At the DFT (r2SCAN) level, TaW2Ru (No. 6) shows a calculated band gap Eg of 0.0 eV.